Simulation summary

ωB97X-D3(BJ) gives gaseous SiH3(tBu)⁺ (doublet, cation of: (tert-butyl)silane) a center-to-ligand Si-H separation of 1.472 Å, a center-to-ligand Si-C separation of 2.145 Å, a C–Si–H valence angle of 102 degrees and a H–Si–H interatomic angle of 116 degrees.
LAK on r²SCAN geometries gives a Ga atom (bonded to 5 O at 1.88 to 2.16 Å) in amorphous InGaO_x (In/Ga = 1/1) (pristine structure from quench run 2) (remark: such values missed their lab check; a learned potential made the glass) a ⁷¹Ga quadrupole coupling constant (C_Q) of -9.8 MHz.
r²SCAN+rVV10 predicts that the band of the bend of GeH bonded to three Ge (2 modes per cell) at the reacting site after the step O-H* + MoO2Cl2 → O-MoO2Cl* + HCl on Ge(100)-(2×1), with one OH and one H on each dimer, and every OH on the same side of the row (1.3 nm² cell) (remark: the product may have lower forms) has a lowest harmonic frequency in the band of 542 1/cm and a harmonic wave number of the uppermost mode in the band of 566 1/cm.
LAK ΔSCF on r²SCAN geometries predicts that a Ga atom (with a share of the trapped electrons; neighbours O at 1.89 and 1.95 Å; H at 1.62 Å; nearest metal In at 2.61 Å; 1.59 Å from the defect) at an O vacancy holding one H (charge -1; as H on metal; the missing O was bonded to 1 In, 1 Ga and 1 Zn; nearest metals In at 1.5 Å, Ga at 1.6 Å, Ga at 2.6 Å, Ga at 3.5 Å and Ga at 3.6 Å) in InGaZnO4 in the amorphous phase (remark: not checked against measurements; a learned potential made the glass; the structure isn't a minimum in HSE06; metals trap two of the electrons, and in HSE06 such forms are almost never as stable as charge +1; without the cell's charged background, about 0.2 eV higher per unit of positive charge) has an EB(Ga 2p) − ⟨EB(Ga 2p, defect-free film)⟩ of -0.62 eV.
r²SCAN+rVV10 predicts that initially bare Si0.5Ge0.5(100), with buckled dimers (p(2×2)), after adsorbing 13.1 F per nm² (1.23 nm² cell) (remark: a rebuilt layer, which a real surface needn't reach; one random arrangement of the alloy) has an average Bader charge, before surface modification, on surface Si atoms that receive 2 added F of 0.10 e, a post-modification mean Bader charge of surface Si bound to 2 added F of 1.73 e, a bond distance before modification, averaged over the intact back bonds to the Ge and Si neighbors of surface Si that goes on to bind 2 added F of 2.364 Å and an average length of intact back bonds to Ge and Si after modification, for surface Si bonded to 2 added F of 2.357 Å.
LAK on r²SCAN geometries gives a Zn atom (bonded to 4 O at 1.89 to 2.15 Å) in amorphous mixed oxide of indium, gallium and zinc in the atomic proportions 2:2:1 (pristine structure from quench run 5) (remark: such values missed their lab check; a learned potential made the glass; the sign means little, as η is near 1) a QCC C_Q for Zn-67 of 20.6 MHz.
r²SCAN+rVV10 on rescaled rev-vdW-DF2 geometries gives Br_Pt in Pt(111) (site depth 2.3 Å) (remark: the same calculation in rev-vdW-DF2 missed its lab check on pure metals) a substitution energy ΔE_sub (Br source: HBr gas minus 0.5 H2, Pt sink: solid Pt) of 2.88 eV and a seg. energy (ref. like site at depth 4.6 Å, negative favors this site) of -0.38 eV.
r2SCAN meta-GGA gives rock salt AlN with Ga on 83.3% of the cation sites (stress-free, one quasi-random Ga40Al8N48 cell) a cell length a of 4.191 Å.
RPBE//r²SCAN+rVV10 predicts that the reaction GeH4(g) + H* → GeH3* + H2(g) (exchange with a surface group; the molecule's Ge atom gives one of its own H atoms to the leaving group, and takes the surface's) at a surface Si atom on H-covered Si(001)-2×1, strained by −1.5% in its plane (2.29 nm² cell) (remark: not checked against measurements) has a ΔE_ads before reaction (negative if bound) of 0.18 eV, a reaction energy ΔE, separated reactants → separated products of -0.08 eV, an energy of the adsorbed products relative to the separated reactants, before desorption of -0.09 eV and a desorption energy of the gas-phase product of 0.00 eV.
r²SCAN ΔSCF predicts that an O atom (of a hydroxyl; neighbours Ga at 1.86 Å (which has 4 O), Zn at 1.93 Å (4 O); H at 0.994 Å; 0.99 Å from the defect) at interstitial H (charge -1; as a hydroxyl; nearest metals Ga at 2.4 Å, Zn at 2.6 Å, In at 2.8 Å, In at 2.9 Å and Ga at 3.2 Å) in amorphous mixed oxide of indium, gallium and zinc in the atomic proportions 1:4:1 (remark: a learned potential made the glass; metals trap two of the electrons, and in HSE06 such forms are almost never as stable as charge +1; without the cell's charged background, about 0.2 eV higher per unit of positive charge) has an EB(O 1s) − ⟨EB(O 1s, defect-free film)⟩ of 0.80 eV.
r²SCAN+rVV10//rev-vdW-DF2 predicts that the Langmuir–Hinshelwood step AlH3Cl* + IrCl2* → AlH2Cl* + IrHCl2* on Ir(111) (remark: the same calculation in rev-vdW-DF2 missed its lab check; a bond is so stretched that an adsorbate may be little more than its pieces; the barrier may be far too high, as the path may not begin at the reactant's lowest pose; only an estimate, as no saddle converged) has an E_act vs. separately adsorbed reactants of 0.47 eV.
a collision-limit estimate on ωB97M(2)//PBE0-D3(BJ) gives the gas-phase reaction SbH2(NH2) → SbH2 + NH2 (remark: not checked against measurements) a common logarithm of an upper bound on the high-pressure-limit rate constant in s⁻¹ at 200 °C of -11.1, a common logarithm of an upper bound on the high-pressure-limit rate constant in s⁻¹ at 300 °C of -6.2 and a common logarithm of an upper bound on the high-pressure-limit rate constant in s⁻¹ at 400 °C of -2.7.
scalar-relativistic ωB97M-V predicts that an isolated system of one neutral arsenic atom and one neutral thallium atom (lowest electronic state found, relative to the separated-atom limit) (remark: not checked against measurements) has a potential energy of interaction with the atoms 0.35 Å apart of 9197.9 eV, a potential energy of interaction with the atoms 0.4 Å apart of 6346.0 eV, a potential energy of interaction with the atoms 0.45 Å apart of 4486.9 eV, a potential energy of interaction with the atoms 0.5 Å apart of 3200.2 eV, a potential energy of interaction with the atoms 0.6 Å apart of 1697.7 eV and a potential energy of interaction with the atoms 0.7 Å apart of 974.2 eV.
scalar-relativistic ωB97M-V predicts that an isolated pair of neutral Ca and Ag atoms (lowest electronic state found, head-on collision, by centre-of-mass energy) (remark: not checked against measurements) has a closest-approach distance at 1 eV of 2.097 Å, a closest-approach distance at 3 eV of 1.906 Å, a closest-approach distance at 10 eV of 1.621 Å, a closest-approach distance at 30 eV of 1.347 Å, a closest-approach distance at 100 eV of 1.055 Å and a closest-approach distance at 300 eV of 0.816 Å.
ωB97X-D3(BJ) predicts that TiBr4 + Al(CH3)3 → Ti(CH3)Br3 + Al(CH3)2Br (gas-phase ligand exchange) has an entropy change of the reaction at 298 K and 1 bar of 20.9 J/(mol K) and a ΔZPE of reaction of 0.4 kJ/mol.
DLPNO-CCSD(T)/CBS//B3LYP-D4 plus ωB97M-V/SMD solvation predicts that the aqueous cleavage of the B-O bond of B(OH)2-OPO(OH)2 (a cluster model of borophosphosilicate glass) by F⁻ (3 further explicit waters, etchant at 1 mol/L, associative path) (remark: this method missed its lab check) has a ΔG‡ at 25 °C (maximum rise in G from the reactants or any prior minimum) of 32.6 kJ/mol and a log10 k (Eyring, per bond, k in s⁻¹, 25 °C, 1 M etchant) of 7.1.